Crystal; Space group; Case; Method; Density of states within about 0.4 eV of the Fermi energy [states/eV per atom]
ordered InP0.375Sb0.625; P4mm; -; DFT (LDA); 0.416
TiNbAl4; Pm; -; SCAN; 0.408
TiV2Ir; P4_2/mmc; neutral missing titanium atom, simulation box of 32 atoms; r2SCAN+SOC; 0.824
CaSc2Zr3N6; P-1; bismuth substitutional on zirconium (site 2 of 2), 1/9 substitution; DFT (r2SCAN); 0.188